{"formula": "RhH(CO)4 adsorbed on the Rh(111) surface precovered with 7.9 × 10^14 O atoms/cm²", "case": "periodic surface cell of 1.01 square nanometres", "xc": "optB88-vdW//rev-vdW-DF2", "remark": "the same calculation in rev-vdW-DF2 missed its lab check on clean surfaces; a ligand is bound by another atom than usual; the layer rearranges into a higher form than its reference, and a lower one may exist; an adsorbed state may be short-lived; it may split as it lands; a bond is so stretched that an adsorbate may be little more than its pieces; the search may have missed a lower arrangement of the layer; it binds differently on the clean surface", "weakening of adsorption relative to the clean surface (positive if weaker) [eV]": 2.05}